Simulation summary

the dissociative (e,2e) reaction of gas-phase BBr3 leading to neutral BBr2 and the Br⁺ ion was studied in B2GP-PLYP-D3(BJ)//ωB97X-D3(BJ) (remark: not checked against measurements), where its thermochemical threshold Eth(0 K) equals 15.86 eV.